Simulation summary

Formula & Functional & Remark & Result \\
\hline
Ru monomer on Cu(100) with a quarter of the first-layer atoms replaced by Ag & RPBE & not checked against measurements; the adatom is metastable, as it's lower once it enters or rearranges the surface; the added element's arrangement is assumed & adatom migration barrier for hopping in the most favorable direction 0.633 eV; exchange-mechanism migration barrier of the adatom at the surface 0.230 eV \\
isolated Ru adatom on Ru(0001) with 0.25 ML of Ti substituted into the surface layer & PBEsol & not checked against measurements; the added element's arrangement is assumed & adatom migration barrier for hopping in the most favorable direction 0.732 eV \\
isolated W adatom on W(110) with 0.25 ML of Ge substituted into the surface layer & RPBE & not checked against measurements; the added element's arrangement is assumed & adatom migration barrier for hopping in the most favorable direction 0.988 eV; exchange-mechanism migration barrier of the adatom at the surface 0.185 eV \\
isolated Pt adatom on Mo(110) & r²SCAN+rVV10 & this method missed its lab check on barriers & adatom migration barrier for hopping in the most favorable direction 0.583 eV \\